vanadium diselenide in R3m, No. 160, at 3 GPa
functional: r2SCAN+D3(BJ)
volume change: -6.302 %

KLi6AsO6 in R-3m, No. 166
functional: AM05
formation energy: -1.83 eV atom⁻¹

Al4NPAs2 in P-4m2
functional: GFN1-xTB (tight binding)
VRH shear modulus G: 27.90 GPa
E_VRH: 73.53 GPa
elastic modulus C11: 129.5 GPa
elastic modulus C12: 38.14 GPa
elastic modulus C13: 50.25 GPa
elastic modulus C33: 80.28 GPa

WCu3 in P6_3/mmc, No. 194
functional: r2SCAN+SOC
mean atomic volume: 12.6 Å^3/atom